{"compound": "orthorhombic ordered PbS0.75Se0.25", "space_group": "Pmmn", "method": "GGA-PBEsol", "calculated density [g/cm3]": 6.542, "mean nearest-neighbor separation [Å]": 2.792, "cell parameter a [Å]": 5.985, "b-axis length [Å]": 9.274, "lattice constant c [Å]": 9.182, "average nearest-neighbor distance at the 4-coordinate Pb site [Å]": 2.906}
{"compound": "tetragonal SrCaLa2Au", "space_group": "P4/mmm", "method": "r2SCAN meta-GGA", "calculated density [g/cm3]": 4.809, "mean nearest-neighbor separation [Å]": 3.208, "cell parameter a [Å]": 5.926, "lattice constant c [Å]": 5.924, "average nearest-neighbor distance at the 6-coordinate Au site [Å]": 2.963}
{"compound": "tetragonal Cu2FeI4", "space_group": "I-42m", "method": "GGA-PBEsol", "calculated density [g/cm3]": 5.562, "mean nearest-neighbor separation [Å]": 2.571, "cell parameter a [Å]": 5.919, "lattice constant c [Å]": 11.77, "average nearest-neighbor distance at the 4-coordinate Fe site [Å]": 2.575}
{"compound": "monoclinic Na2SnZrSe3S", "space_group": "Pm", "method": "r2SCAN meta-GGA", "calculated density [g/cm3]": 4.499, "mean nearest-neighbor separation [Å]": 2.779, "cell parameter a [Å]": 7.109, "b-axis length [Å]": 3.980, "lattice constant c [Å]": 7.183, "∠(a, c) of the conventional cell [deg]": 107.6}